First-principles data

Na at the Σ5 (210)[001] symmetric tilt grain boundary in bcc Mo, one solute atom per 0.89 nm² / DFT-PBEsol (remark: only its sign in r2SCAN was checked against measurements) / Rice-Wang change in the work of separation per solute atom (negative if embrittling) (solute left where the cleavage finds it): -2.09 eV
ruthenium substituted on an W site at the coincidence interface of tetragonal WSi2(110) with Si-terminated 3C-polytype SiC(111), A = 0.71 nm² per solute, coincidence lattice of 4:9 surface meshes, azimuthal rotation 0.2°, SiC strained by -1.7% and -2.5% / RPBE (remark: the same calculation in r2SCAN missed its lab check; an idealized interface, with no sites tried inside the SiC) / Rice-Wang change in the work of separation per solute atom (negative if embrittling) (solute on the WSi2 fracture surface): -0.15 eV
bismuth at the coincidence-lattice interface between Mo(110) and bcc Ta(110), 1 solute per 0.63 nm², 9:8 surface unit cell match, twist angle 19.5°, Ta strain 1.1% and 1.1% / DFT-PBEsol (remark: the same calculation in r2SCAN missed its lab check; an idealized interface, with no sites tried inside the Ta; an atom of the conductor has entered the other material) / Rice-Wang change in the work of separation per solute atom (negative if embrittling) (solute on the Ta fracture surface): -4.76 eV
Zn solute at the CSL-matched Cu(111)‖Ti(0001) interface, 1 solute per 0.66 nm², 4:3 surface unit cell match, twist angle 30°, Ti strain -0.6% and -0.6% / DFT-PBEsol (remark: the same calculation in r2SCAN missed its lab check; an idealized interface, with no sites tried inside the Ti; the conductor would break within itself first) / Rice-Wang change in the work of separation per solute atom (negative if embrittling) (solute on the Ti fracture surface): 0.10 eV
Zr in place of Hf at the (101) twin boundary in m-HfO2, q = 0, 1 solute atom per 0.82 nm² / DFT-HSE06 (remark: not checked against measurements) / Rice-Wang change in the work of separation per solute atom (negative if embrittling) (solute at its most stable site on either fracture surface): -0.07 eV
Cu on the Ni sublattice at the coincidence-matched interface of Si-terminated NiSi2(111) and N-terminated TiN(111), A = 0.88 nm² per solute, coincidence lattice of 7:12 surface meshes, azimuthal rotation 10.9°, TiN strained by -2.8% and -2.8% / DFT-PBEsol (remark: the same calculation in r2SCAN missed its lab check; an idealized interface, with no sites tried inside the TiN; the conductor would break within itself first; the fracture surfaces are metastable) / Rice-Wang change in the work of separation per solute atom (negative if embrittling) (solute on the NiSi2 fracture surface): -0.46 eV
Cl substitution for Al at the coincidence-lattice interface between RuAl(110) and O-terminated α-quartz SiO2(0001), A = 1.26 nm² per solute, coincidence lattice of 10:6 surface meshes, azimuthal rotation 0°, SiO2 strained by 1.1% and -1% / RPBE (remark: the same calculation in r2SCAN missed its lab check; an idealized interface, with no sites tried inside the SiO2; the partner has distorted; the host has moments that may be an artifact; the interface was relaxed in a higher electronic state; a lower, rearranged form isn't counted; the conductor would break within itself first; the fracture surfaces are metastable; the bare oxygen-rich face may have a lower form) / Rice-Wang change in the work of separation per solute atom (negative if embrittling) (solute on the RuAl fracture surface): -1.65 eV
Cr segregant at the Σ11 (113)[1-10] STGB in fcc Cu, one impurity atom per 0.85 nm² / DFT-r2SCAN (remark: only its sign was checked against measurements) / Rice-Wang change in the work of separation per solute atom (negative if embrittling) (solute at its most stable site on either fracture surface): -0.02 eV / change in the work of separation per area (solute at its most stable site on either fracture surface): 0.00 J/m²